Relaxed structures from a DFT study of these cases:
- solid W(C5H5)(allyl)(CO)2; molecular crystal, hypothetical packing copied from the Cr analogue, an ordered model of a disordered crystal
- gaseous W(C5H5)(allyl)(CO)2; hypothetical packing copied from the Cr analogue, an ordered model of a disordered crystal

They can include metastable forms, forms that only their symmetry keeps from distorting, and reference structures, such as a clean host or a free molecule. Many lattices were held, and may come from another functional.

The crystal (WC10H10O2), relaxed in rev-vdW-DF2 with the lattice free:
{"group": "P2_1/c", "cell": {"a": 12.023, "b": 13.23, "c": 12.478, "beta": 109.02}, "sites": [["C", "4e", 0.0095, 0.6848, 0.1739], ["C", "4e", 0.0345, 0.6871, 0.2938], ["C", "4e", 0.072, 0.1682, 0.1828], ["C", "4e", 0.0911, 0.5634, 0.6695], ["C", "4e", 0.0947, 0.0618, 0.6554], ["C", "4e", 0.1129, 0.1647, 0.3777], ["C", "4e", 0.1258, 0.5721, 0.8858], ["C", "4e", 0.1275, 0.0583, 0.8602], ["C", "4e", 0.1531, 0.0194, 0.7643], ["C", "4e", 0.164, 0.154, 0.2892], ["C", "4e", 0.3822, 0.6722, 0.5648], ["C", "4e", 0.3837, 0.0719, 0.5867], ["C", "4e", 0.3853, 0.2418, 0.152], ["C", "4e", 0.3905, 0.7452, 0.2919], ["C", "4e", 0.4006, 0.5667, 0.8528], ["C", "4e", 0.4116, 0.5683, 0.5868], ["C", "4e", 0.4152, 0.1559, 0.8874], ["C", "4e", 0.4636, 0.0582, 0.8838], ["C", "4e", 0.4893, 0.7269, 0.5812], ["C", "4e", 0.491, 0.0216, 0.6444], ["H", "4e", 0.0734, 0.6959, 0.1299], ["H", "4e", 0.0781, 0.143, 0.6471], ["H", "4e", 0.0823, 0.1655, 0.0993], ["H", "4e", 0.1061, 0.0247, 0.5814], ["H", "4e", 0.1126, 0.1392, 0.8663], ["H", "4e", 0.1206, 0.7002, 0.3563], ["H", "4e", 0.1597, 0.1609, 0.4683], ["H", "4e", 0.1639, 0.0193, 0.9414], ["H", "4e", 0.2057, 0.5491, 0.2719], ["H", "4e", 0.2564, 0.1412, 0.3], ["H", "4e", 0.2943, 0.7046, 0.5404], ["H", "4e", 0.3022, 0.04, 0.5928], ["H", "4e", 0.3185, 0.5324, 0.7996], ["H", "4e", 0.3227, 0.1728, 0.8717], ["H", "4e", 0.3504, 0.5068, 0.5836], ["H", "4e", 0.375, 0.112, 0.5078], ["H", "4e", 0.3936, 0.6055, 0.9275], ["H", "4e", 0.4145, 0.5122, 0.3625], ["H", "4e", 0.4905, 0.5446, 0.1971], ["H", "4e", 0.4962, 0.6922, 0.069], ["O", "4e", 0.1257, 0.6102, 0.606], ["O", "4e", 0.1813, 0.6259, 0.96], ["O", "4e", 0.3144, 0.1827, 0.0992], ["O", "4e", 0.3209, 0.6881, 0.3063], ["W", "4e", 0.0344, 0.0206, 0.2692], ["W", "4e", 0.4991, 0.6629, 0.756]]}

A free molecule (10 C, 10 H, 2 O and 1 W atoms), relaxed in rev-vdW-DF2:
23
pbc="F F F"
H -1.673 -2.205 -0.734
H -2.843 -0.896 -0.184
H -2.379 1.544 -0.935
H -0.901 1.858 -1.983
H -0.623 -0.602 -2.342
H 2.272 1.985 0.277
H 1.964 0.468 -1.936
H 1.98 0.375 2.441
H 1.481 -2.074 -1.154
H 1.488 -2.139 1.545
O -1.173 2.845 1.497
O -1.9 -0.979 2.673
C -0.813 1.817 1.052
C -1.263 -0.551 1.78
C -1.872 -1.136 -0.623
C -1.435 1.164 -1.33
C -1.284 -0.234 -1.553
C 2.053 0.92 0.258
C 1.904 0.117 -0.908
C 1.89 0.072 1.402
C 1.649 -1.224 -0.495
C 1.639 -1.257 0.928
W -0.159 0.13 0.326

A free molecule (10 C, 10 H, 2 O and 1 W atoms), relaxed in rev-vdW-DF2:
23
pbc="F F F"
H -1.534 1.134 -2.145
H -2.775 0.311 -1.067
H -2.52 0.572 1.502
H -1.11 1.568 2.133
H -0.684 2.43 -0.179
H 2.155 -1.875 1.338
H 2.027 0.758 1.938
H 1.891 -2.146 -1.331
H 1.689 2.121 -0.383
H 1.597 0.317 -2.406
O -1.346 -2.019 2.395
O -1.745 -2.428 -1.637
C -0.92 -1.379 1.504
C -1.167 -1.632 -0.992
C -1.805 0.807 -1.138
C -1.565 1.052 1.283
C -1.319 1.555 -0.027
C 2.019 -1.066 0.625
C 1.935 0.325 0.945
C 1.879 -1.208 -0.781
C 1.745 1.041 -0.279
C 1.708 0.092 -1.348
W -0.154 -0.33 0.049
